| crystal | symmetry | theory | formation energy [eV/atom] | measured |
|---|---|---|---|---|
| Ni6OF10 | P-1 | r²SCAN+U | -2.13 | - |
| SnMg2SiAs4 | I-4, No. 82 | r²SCAN+rVV10 | -0.40 | - |
| TiO2 | I4/mmm, No. 139 | r²SCAN+U | -3.25 | TiO2 (phase not stated): formation enthalpy = -944.7 kJ/mol (298 K) |
| SrAu2TiO4 | C2/c | HSE06 hybrid DFT | -1.93 | - |
| MoCu2Te4 | I-42m, No. 121 | r²SCAN+rVV10 | -0.12 | - |
| SnCoMn2 | Imm2, No. 44 | r2SCAN meta-GGA | -0.03 | - |
| C | Immm, No. 71 | HSE06+D3 | 0.43 | C (diamond, Fd-3m): formation enthalpy = 1.895 kJ/mol, or 0.01964 eV/atom (298 K) |
| LuNb3O6 | P6322 | r2SCAN meta-GGA | -2.97 | - |
| Cu3Bi2YO4Cl | P4mm, No. 99 | r²SCAN+rVV10 | -1.52 | - |
| GeSi35C36 | P3m1 | r2SCAN meta-GGA | -0.28 | - |
| Er2O2CN2 | P-3m1, No. 164 | r2SCAN meta-GGA | -2.46 | - |
| AlSi2S | P-3m1, No. 164 | HSE06 hybrid DFT | -0.49 | - |
| PdSiB2O6 | I-42d | r²SCAN+rVV10 | -2.27 | - |
| Al2GaCoO6 | Pc, No. 7 | r2SCAN meta-GGA | -2.48 | - |
| YCF | C2/m, No. 12 | r2SCAN meta-GGA | -2.21 | - |
| Ca5Sb4O15 | P-3c1 | HSE06 hybrid DFT | -2.17 | - |
| Ba9Hg2Te9 | P4/mmm | r²SCAN+rVV10 | -1.86 | - |
| Co3Th3Sb4 | I-43d, No. 220 | r²SCAN+rVV10 | -0.72 | - |
| Ir2Sr3O7 | C2/c, No. 15 | r2SCAN meta-GGA | -2.02 | - |
| CoNi3O6 | Ia-3, No. 206 | r2SCAN meta-GGA | -1.10 | - |
| Al31GaSb38 | R3, No. 146 | r²SCAN+rVV10 | -0.18 | - |
| β-NaFeO2-type MgSiN2 | - | r²SCAN+rVV10 | -1.42 | - |
| Pt5TiSi | P4/mmm, No. 123 | DFT-LDA | -0.88 | - |
| WAg2Te4 | I-42m, No. 121 | r²SCAN+rVV10 | 0.03 | - |